First-principles data

Formula	Symmetry	Theory	Electronic density of states near the Fermi level (within about 0.2 eV) [states/eV per atom]	Arithmetic mean of the Voigt and Reuss shear moduli [GPa]	Hill Young's modulus EH [GPa]	Elastic constant C11 [GPa]	Elastic constant C12 [GPa]	Elastic constant C13 [GPa]
Au2BiSn	P-6m2	PBEsol	0.451	21.33	59.29	108.9	82.09	68.34